Computed values

P on the Se site in Cr2AuSe4 (#227) (P doping level: 12.5%) was studied in HSE06, where its mean density of states in a window of roughly ±0.4 eV centred on EF equals 0.300 states/eV per atom, its near-EF spin polarization equals 7.89 %, its cell spin magnetic moment equals 11.04 μ_B and its maximum local spin moment equals 3.109 μ_B.

Within PBEsol, Zr2Ti3Ni2 (#12) is found to have a mean density of states in a window of roughly ±0.4 eV centred on EF of 1.199 states/eV per atom.

Within rev-vdW-DF2, Ba3Sr5Ca2Zn2 (Imm2) is found to have a mean density of states in a window of roughly ±0.4 eV centred on EF of 1.235 states/eV per atom.

Within HSE03, O on the S site in Ca2BiS (#166) (substituted fraction x = 1/7) is found to have a mean density of states in a window of roughly ±0.4 eV centred on EF of 0.166 states/eV per atom.

Within PBEsol, CdPtGe (#62) is found to have a mean density of states in a window of roughly ±0.4 eV centred on EF of 0.329 states/eV per atom.

Within N12, BaCu2InSe4 (#121) is found to have a mean density of states in a window of roughly ±0.4 eV centred on EF of 0.323 states/eV per atom.

Rb on the Ba site in BaCa2Au2 (#36) (substituted fraction x = 1/6) was studied in r2SCAN+SOC, where its mean density of states in a window of roughly ±0.4 eV centred on EF equals 0.623 states/eV per atom.

Y4ZnN3 (#194) was studied in vdW-DF3-opt2, where its mean density of states in a window of roughly ±0.4 eV centred on EF equals 0.438 states/eV per atom.